Simulation summary

We ran DFT-PBEsol on Cd3SnTe4 (P4/mmm, No. 123) and found that its ΔH_f is -0.27 eV atom⁻¹. When Ta3NbC4 (Cmmm) is calculated with SevenNet-l3i5 (machine-learned potential), the ΔH_f is -0.60 eV atom⁻¹. When HfVN2 (R3m) is calculated with rVV10, the ΔH_f is -1.20 eV atom⁻¹. When WMoCSi (P3m1) is calculated with DFT-PBEsol, the ΔH_f is -0.12 eV atom⁻¹. We ran DFT-PBE on Ru3Al (Immm, No. 71) (remark: doubtful: it includes the strain energy of another functional's geometry) and found that its ΔH_f is -0.13 eV atom⁻¹. We ran LAK on MgZnSe2 (R3m, No. 160) and found that its ΔH_f is -1.16 eV atom⁻¹. We ran PET-MAD-S 1.6 (machine-learned potential) on antiperovskite La3AlN (Pm-3m, No. 221) and found that its ΔH_f is -0.91 eV atom⁻¹. When SbBN2 (P-4m2, No. 115) is calculated with PET-OMAD-S (machine-learned potential), the ΔH_f is 0.27 eV atom⁻¹. We ran AM05 on SrCaPd4P4 (Cmmm) and found that its ΔH_f is -0.93 eV atom⁻¹. When Heusler TiRu2Al (Fm-3m, No. 225) is calculated with DFT-PBEsol, the ΔH_f is -0.74 eV atom⁻¹. We ran PET-OMAD-S (machine-learned potential) on Y3Tl2Zn (P-3m1) and found that its ΔH_f is -0.43 eV atom⁻¹. We ran rSCAN on MoSi3C4 (P3m1, No. 156) and found that its ΔH_f is -0.06 eV atom⁻¹. We ran SCAN on nickel subsulphide (R32, No. 155) (remark: doubtful: it includes the strain energy of another functional's geometry) and found that its ΔH_f is -0.42 eV atom⁻¹. Experiment gives it a formation enthalpy of -216.31 kJ/mol (298 K). We ran DFT-PBEsol on TiWPtCu (P4mm, No. 99) and found that its ΔH_f is -0.17 eV atom⁻¹. We ran DFT-PBEsol on TiTaRu2 (P4/mmm, No. 123) and found that its ΔH_f is -0.53 eV atom⁻¹. We ran DFT-PBE on rock-salt HfN (Fm-3m) and found that its ΔH_f is -1.75 eV atom⁻¹. In experiments on it, the formation enthalpy is -369.3 kJ/mol (298 K). We ran DFT-r2SCAN on niobium phosphide (Cmcm, No. 63) and found that its ΔH_f is -0.82 eV atom⁻¹. We ran SCAN on W3Ni (Pm-3m, No. 221) and found that its ΔH_f is 0.22 eV atom⁻¹. When CuSn3 (P4/mmm, No. 123) is calculated with DFT-PBE, the ΔH_f is 0.10 eV atom⁻¹. When Pt2Mo-type VNi2 is calculated with DFT (LDA), the ΔH_f is -0.29 eV atom⁻¹. When Li2MgAg3 (P-3m1, No. 164) is calculated with PBE+D4, the ΔH_f is -0.16 eV atom⁻¹. We ran PET-OMat-S (machine-learned potential) on TiMoN (P3m1, No. 156) and found that its ΔH_f is -0.90 eV atom⁻¹. We ran PET-OMAD-S (machine-learned potential) on Lu3TiN4 (Pm-3m, No. 221) and found that its ΔH_f is -1.64 eV atom⁻¹. When Nb2AsP (P-6m2) is calculated with DFT-PBE, the ΔH_f is -0.86 eV atom⁻¹.